crystal & space group & system & theory & remark & result & experiment \\
\hline
Ni2GeSi & P4/nmm & -1.5% biaxial strain in the (001) plane & DFT-PBEsol & - & calculated band gap Eg 0.0 eV & - \\
LaTeSe2O & P4/nmm & - & MACE-MPA-0 (machine-learned potential) & - & average volume per atom 24 Å³ per atom & - \\
C6H8N2O2 & P2_1/c & at 6 GPa & HSE06+D3(BJ) & without LO-TO splitting & top zone-centre optical mode 3252 1/cm & - \\
Ir2ZnAl & Pm-3m & - & DFT-r2SCAN & - & ΔHf -0.7 eV per atom & - \\
BaTiAs2O8 & P-3 & - & DD-RSH-CAM & - & strong optical absorption onset E_onset at 10 μm⁻¹ 6.598 eV; reflectance R at λ = 589 nm 8.397 %; index of refraction n for 589 nm light 1.816; imaginary part of the refractive index at 589 nm 0.000; index of refraction n for 193 nm light 2.349; imaginary part of the refractive index at 193 nm 0.046 & - \\
indium(III) telluride & Fmm2 & - & DFT (LDA) & doubtful: it includes the strain energy of another functional's geometry & ΔHf -0.2 eV per atom & In2Te3 (F-43m): formation enthalpy -191.6 kJ/mol (298.15 K) \\
Ge5Te6 & R-3m & -1% biaxial strain in the (0001) plane & r2SCAN+rVV10 & - & εzz (z normal to the (0001) plane) 1.034 % & - \\
LiAgAl2Se4 & I-4 & - & DFT-r2SCAN & - & electron effective mass 0.21 m_0 & - \\
NiAs-type chromium(II) sulfide & P6_3/mmc & constrained to the NbS lattice & DFT-PBEsol & - & DOS within ~0.2 eV of EF 0.857 states/eV per atom; average electron speed at the Fermi level 3.236 10⁵ m/s; electron spin polarization in an energy window around EF -14.43 %; largest local magnetic moment (spin contribution) 2.900 μ_B & unstrained CrS (monoclinic, C2/c): ordered moment 3.4 μB (for Cr, neutron diffraction) \\
Cr13CoIr2 & P4/mmm & - & DFT-PBEsol & doubtful & ΔHf 0.1 eV per atom & - \\
CrMoC2 & P-6m2 & - & DFT-PBEsol & - & calculated band gap Eg 0.0 eV & - \\
Ce2Se2BrCl & P-4m2 & - & DFT-HSE06 & - & largest local magnetic moment (spin contribution) 0.983 μ_B & - \\
C8H6Se2 & P2_1/c & - & HSE06+D3(BJ) & - & average volume per atom 12 Å³ per atom & - \\
SrPbMgH6 & P3m1 & under +3.6% shear between [0001] and [1-100] & TM & - & strong optical absorption onset E_onset at 10 μm⁻¹ 3.006 eV; reflectance R at λ = 589 nm 24.82 %; index of refraction n for 589 nm light 2.986; imaginary part of the refractive index at 589 nm 0.000; index of refraction n for 193 nm light 1.525; imaginary part of the refractive index at 193 nm 1.711 & - \\
SrSn2Te3 & P-3m1 & - & DFT-HSE06 & - & a-axis lattice constant 4.582 Å; unit cell dimension c 11.30 Å; D_calc 5.720 g/cm³; nearest-neighbor distance averaged over all atoms 3.228 Å & - \\
CuInSbSe4 & Imma & - & DFT-PBEsol & without LO-TO splitting & top zone-centre optical mode 222 1/cm & - \\